DFT results

Within HSE06+D3(BJ)//r2SCAN+rVV10, a single Re adatom on monolayer MoS2 (unreacted with the surface) (remark: the same calculation in r2SCAN+rVV10 missed its lab check; the intact adatom is only metastable) is found to have a binding energy against the free atom (positive if bound) of 1.57 eV.
Within PBEsol, one adsorbed Ir atom on an Al(111) substrate (including any reaction with the surface) (remark: the same calculation in r2SCAN+rVV10 missed its lab check; it reacts with the surface, and a lower structure may well be missing) is found to have a binding energy against the free atom (positive if bound) of 9.41 eV.
Within rev-vdW-DF2, Zn_1 on clean MgO(100) (unreacted with the surface) (remark: the same calculation in r2SCAN+rVV10 missed its lab check) is found to have a binding energy against the free atom (positive if bound) of 0.16 eV.
W_1 on clean NiAl(110) (unreacted with the surface) was studied in r2SCAN+rVV10 (remark: this method missed its lab check), where its binding energy against the free atom (positive if bound) equals 4.21 eV.
Within PBEsol, a single In adatom on Rh(111) (unreacted with the surface) (remark: the same calculation in r2SCAN+rVV10 missed its lab check) is found to have a binding energy against the free atom (positive if bound) of 3.70 eV.
Within HSE06+D3(BJ)//r2SCAN+rVV10, a single Ni adatom supported on a MoTe2 monolayer sheet (unreacted with the surface) (remark: the same calculation in r2SCAN+rVV10 missed its lab check; an atom lies within the surface) is found to have a binding energy against the free atom (positive if bound) of 3.17 eV.
a single Re adatom on bare GaN(10-10) (unreacted with the surface) was studied in HSE06+D3(BJ)//r2SCAN+rVV10 (remark: the same calculation in r2SCAN+rVV10 missed its lab check; rests on an intact structure that is metastable against reacting with the surface), where its binding energy against the free atom (positive if bound) equals 2.86 eV.
Within r2SCAN+rVV10, one adsorbed Bi atom on an Ag(111) substrate (unreacted with the surface) (remark: this method missed its lab check) is found to have a binding energy against the free atom (positive if bound) of 2.43 eV.
Within r2SCAN+rVV10, a single Ti adatom on α-cristobalite SiO2(101) with 2.4 OSiMe3 and 2.4 OH per nm² (unreacted with the surface) (remark: this method missed its lab check; may include a change of the surface itself; an atom lies within the surface) is found to have a binding energy against the free atom (positive if bound) of 0.78 eV.
Within HSE06+D3(BJ)//r2SCAN+rVV10, single-atom Mg on CH3-saturated Si(111) (one CH3 per top-layer Si) (unreacted with the surface) (remark: the same calculation in r2SCAN+rVV10 missed its lab check) is found to have a binding energy against the free atom (positive if bound) of 0.22 eV.
a single Sn adatom on monolayer h-BN (unreacted with the surface) was studied in PBEsol (remark: the same calculation in r2SCAN+rVV10 missed its lab check; the program warned about an electronic state), where its binding energy against the free atom (positive if bound) equals 0.49 eV.
Within PBEsol, a single Sb adatom on bare C54-TiSi2(001) (including any reaction with the surface) (remark: the same calculation in r2SCAN+rVV10 missed its lab check; it reacts with the surface, and a lower structure may well be missing; the thin slab distorts; the surface is metastable, as it has a lower form) is found to have a binding energy against the free atom (positive if bound) of 4.36 eV.